Simulation summary

optB88-vdW run on wurtzite cadmium selenide, +3% axial strain along [0001] at fixed cross-section finished: elastic strain energy = 6.308 meV atom⁻¹, uniaxial stress (+ tensile, − compressive) = 2.214 GPa
GFN1-xTB (tight binding) run on AlGa₃As₄ [#6], ε_biax = +2% in the (001) plane, all other strains zero finished: elastic strain energy = 7.257 meV atom⁻¹, average in-plane normal stress (+ tensile, − compressive) = 2.400 GPa
SevenNet-0 (machine-learned potential) run on Ti₂ZrPb₃O₉ [#99], ε_biax = +2.4% in the (100) plane, all other strains zero finished: elastic strain energy = 7.326 meV atom⁻¹, average in-plane normal stress (+ tensile, − compressive) = 3.136 GPa
PET-MAD-S 1.6 (machine-learned potential) run on ZrHf₃O₈ [#115], ε_biax = -1.5% in the (100) plane, all other strains zero finished: elastic strain energy = 6.568 meV atom⁻¹, average in-plane normal stress (+ tensile, − compressive) = -6.665 GPa
Stillinger-Weber (force field) run on MoSeTe, sheet, +1.5% uniaxial strain in its plane, at right angles to a shortest lattice vector, other dimensions held finished: elastic strain energy = 2.224 meV atom⁻¹, in-plane uniaxial stress (+ tensile, − compressive) = 1.375 N/m
DFT (PBEsol) run on TiSnSr₂O₆ [#87], under biaxial strain of -1.5% in the (100) plane finished: elastic strain energy = 6.409 meV atom⁻¹, average in-plane normal stress (+ tensile, − compressive) = -5.340 GPa
DFT (PBEsol) run on NiTa₃Si₄ [#6], under biaxial strain of -4.5% in the (001) plane finished: elastic strain energy = 42.37 meV atom⁻¹, average in-plane normal stress (+ tensile, − compressive) = -11.14 GPa
MACE-MPA-0+D3(BJ) (machine-learned potential) run on Ag2S [Cmcm], +3% uniaxial strain along [100], other dimensions held (remark: doubtful: it relaxed to a cell whose proportions differ from the given one's by over 8%) finished: elastic strain energy = 5.888 meV atom⁻¹, uniaxial stress (+ tensile, − compressive) = 3.131 GPa
SevenNet-l3i5 (machine-learned potential) run on Sn₂CdMgSe₄ [#65], +0.8% uniaxial strain parallel to [001] finished: elastic strain energy = 0.263 meV atom⁻¹, uniaxial stress (+ tensile, − compressive) = 0.422 GPa
PET-OMat-S (machine-learned potential) run on Zn₂MgTe₃ [#156], ε_biax = +1.6% in the (11-20) plane, all other strains zero finished: elastic strain energy = 4.493 meV atom⁻¹, average in-plane normal stress (+ tensile, − compressive) = 1.379 GPa
DFT (PBE) run on rock-salt CaS [Fm-3m], +2% uniaxial strain along [001] finished: elastic strain energy = 2.957 meV atom⁻¹, uniaxial stress (+ tensile, − compressive) = 2.043 GPa
MACE-MPA-0 (machine-learned potential) run on GaAlSb2 [Pmc21], +5.4% shear strain between [100] and [010] finished: elastic strain energy = 6.632 meV atom⁻¹, shear stress = 1.309 GPa